r²SCAN gives SmCrB4 (space group Pbam) a rigidity modulus of 201 GPa and a Young's modulus of 450 GPa.
r²SCAN gives LiHf3Si3 (space group C2/m, no. 12) a rigidity modulus of 91 GPa and a Young's modulus of 223 GPa.
r²SCAN gives defect chalcopyrite HgAl2Te4 a rigidity modulus of 18 GPa and a Young's modulus of 45 GPa.
r2SCAN+rVV10 predicts that Cd2SbTe (space group P-6m2, no. 187) has a rigidity modulus of 13 GPa and a Young's modulus of 36 GPa.